Within r2SCAN ΔSCF on r2SCAN+rVV10 geometries, a surface Ni atom (bonded to H and 5 Si, and to Si of the adsorbate; 0.2 Å above the adsorbate-free surface's top heavy atom) beside intact adsorbed SiH3(NEt2) on bare NiSi(010), in the setting Pnma, whose b is the shortest axis (coverage 0.89 per nm²) (remark: its lab check passed, but had no case like this; the thin slab distorts; the surface is metastable, as it has a lower form; its calibration, in a metal, may not carry over) is found to have a core-level Ni 2p3/2 binding energy (from the Fermi level, calibrated to one measured line) of 853.29 eV.